SiOCH model surface of methylated a-SiO₂ (2.8 Si-CH₃/nm², 1.4 OH/nm²), reaction C2H3O2* + NH3 → AcOH + NH2* at a full inhibitor layer of acetic acid (bound by AcOH + OH* → C2H3O2* + H2O; 0.7 per nm²), 1.45 nm² cell, gas at 10 Pa
functional: transition-state theory on HSE06-D3(BJ)//r2SCAN+rVV10
remark: r2SCAN+rVV10 missed its lab check on layers' densities and losses; one patch of a glass that a learned potential made; the slab may have a lower form
Arrhenius activation energy of the reaction from the adsorbed state (250 °C): 0.57 eV
log10 of the rate constant of the reaction from the adsorbed state in s⁻¹ (250 °C): 7.0
log10 of the reverse rate constant in s⁻¹ (250 °C): 8.3
log10 of the reaction probability per collision (250 °C): -7.7

amorphous Al₂O₃ surface with an OH density of 7.2 nm⁻², reaction C3H7O* + H2 → iPrOH + H* at a full inhibitor layer of isopropanol (bound by iPrOH + OH* → C3H7O* + H2O; 3.6 per nm²), 1.11 nm² cell, gas at 10 Pa
functional: transition-state theory on HSE06-D3(BJ)//r2SCAN+rVV10
remark: r2SCAN+rVV10 missed its lab check on layers' densities and losses; one patch of a glass that a learned potential made; the slab has a lower form
Arrhenius activation energy of the reaction from the adsorbed state (250 °C): 1.57 eV
log10 of the rate constant of the reaction from the adsorbed state in s⁻¹ (250 °C): -3.4
log10 of the reverse rate constant in s⁻¹ (250 °C): 12.7
Arrhenius activation energy of desorption of the gaseous product (250 °C): 0.83 eV
log10 of the rate constant of desorption of the gaseous product in s⁻¹ (250 °C): 10.1
log10 of the reaction probability per collision (250 °C): -19.9

bare W(110) slab, reaction Hf(NMe2)4 → C8H23HfN4* + H* (by C-H scission; Hf(NMe2)4 = tetrakis(dimethylamido)hafnium) at a full inhibitor layer of diethyl sulfide (bound by Et2S → C2H5S* + C2H5*; 2.7 per nm²), 1.48 nm² cell, gas at 10 Pa
functional: transition-state theory on optB88-vdW//r2SCAN+rVV10
remark: not checked against measurements; the inhibitors move aside, over an unknown barrier; with estimated vibrations
Arrhenius activation energy of the reaction from the adsorbed state (250 °C): 1.42 eV
log10 of the rate constant of the reaction from the adsorbed state in s⁻¹ (250 °C): -5.1
log10 of the reverse rate constant in s⁻¹ (250 °C): 6.0
log10 of the reaction probability per collision (250 °C): -16.3

non-crystalline Si₃N₄ with 4.3 surface NH₂ and 4.3 surface NH per square nanometer, reaction N-H* + BuCCH → N-(BuCCH·H)* (BuCCH = 1-hexyne), 1.16 nm² cell, gas at 10 Pa
functional: transition-state theory on r2SCAN+rVV10
remark: this method missed its lab check on sticking probabilities; its edge-sharing tetrahedra may be unusually reactive; one patch of a glass that a learned potential made; the slab has a lower form; with estimated vibrations
Arrhenius activation energy of the reaction from the adsorbed state (250 °C): 1.76 eV
log10 of the prefactor of the reaction from the adsorbed state in s⁻¹ (250 °C): 11.5
log10 of the rate constant of the reaction from the adsorbed state in s⁻¹ (250 °C): -5.4
log10 of the reverse rate constant in s⁻¹ (250 °C): -15.1
log10 of the reaction probability per collision (250 °C): -15.9

bare Ru(0001), reaction HfCpCl3 → Hf(C5H5)Cl2* + Cl* (HfCpCl3 = trichloro(cyclopentadienyl)hafnium) at a full inhibitor layer of bis(dimethylamino)dimethylsilane (bound by SiMe2(NMe2)2 → SiC6H17N2* + ½ H2; 1.9 per nm²), less one molecule per cell,, 1.57 nm² cell, gas at 10 Pa
functional: transition-state theory on r2SCAN+rVV10
remark: not checked against measurements; with estimated vibrations
Arrhenius activation energy of the reaction from the adsorbed state (250 °C): 0.27 eV
log10 of the prefactor of the reaction from the adsorbed state in s⁻¹ (250 °C): 13.1
log10 of the rate constant of the reaction from the adsorbed state in s⁻¹ (250 °C): 10.5
log10 of the reverse rate constant in s⁻¹ (250 °C): 9.3
log10 of the forward rate per site in s⁻¹, ignoring the reverse reaction (250 °C): 4.1

amorphous HfO2 with 6.7 OH per nm², reaction O-H* + GaMe3 → O-GaMe2* + CH4 (GaMe3 = trimethylgallium), 1.19 nm² cell, gas at 10 Pa
functional: transition-state theory on ωB97M-V//r2SCAN+rVV10
remark: r2SCAN+rVV10 missed its lab check on sticking probabilities; one patch of a glass that a learned potential made
Arrhenius activation energy of the reaction from the adsorbed state (250 °C): 0.65 eV
log10 of the rate constant of the reaction from the adsorbed state in s⁻¹ (250 °C): 5.9
log10 of the reverse rate constant in s⁻¹ (250 °C): -6.7
log10 of the reaction probability per collision (250 °C): -2.3

bare TiN(100), reaction MoO2Cl2 → MoO2Cl* + Cl* at a full inhibitor layer of thiophene (bound by thiophene → C4H3S* + ½ H2; 3.9 per nm²), less one molecule per cell,, 1.78 nm² cell, gas at 10 Pa
functional: transition-state theory on r2SCAN+rVV10
remark: not checked against measurements; the inhibitors move aside, over an unknown barrier; with estimated vibrations
Arrhenius activation energy of the reaction from the adsorbed state (400 °C): 0.86 eV
log10 of the prefactor of the reaction from the adsorbed state in s⁻¹ (400 °C): 13.2
log10 of the rate constant of the reaction from the adsorbed state in s⁻¹ (400 °C): 6.8
log10 of the reverse rate constant in s⁻¹ (400 °C): 8.7